Calculated properties

TiSnTe4 (I-4) by DFT-LDA -> average volume per atom 33.0 Å3/atom
Ca2Ir2GaSi (P4mm) by WC -> DOS within ~0.2 eV of E$_F$ 0.466 states/eV per atom
CuLuOTe (P4/nmm) by HISS -> K$_0$ 84 GPa
Cu2ZnGa2Se5 (Cm) by GGA-PBEsol -> average volume per atom 21.7 Å3/atom
Co-Pt-Al compound CoPt$_2$Al$_4$ (R-3m), under biaxial strain of -1.2% in the (0001) plane by GGA-PBEsol -> average volume per atom 14.3 Å3/atom
YScIn2N4 (P-42m) by GGA-PBEsol -> hole effective mass (harmonic mean over directions) 1.010 m₀, G$_{VRH}$ 37.81 GPa, E$_{Hill}$ 103.5 GPa, ω$_{max}$(Γ) of the simulation cell 606.5 cm^-1, ΔH$_{mix}$ relative to YSc$_3$N$_4$ (P-43m) and YIn$_3$N$_4$ (P-43m) 1.714 meV atom⁻¹, Poisson's ratio (Hill) 0.369
AgH$_3$NI (P2$_1$/m) by GGA-PBEsol -> average volume per atom 15.6 Å3/atom
ordered In$_{0.25}$Al$_{0.75}$As (I-42m) by PBE0 -> theoretical band gap E$_g$ 2.77 eV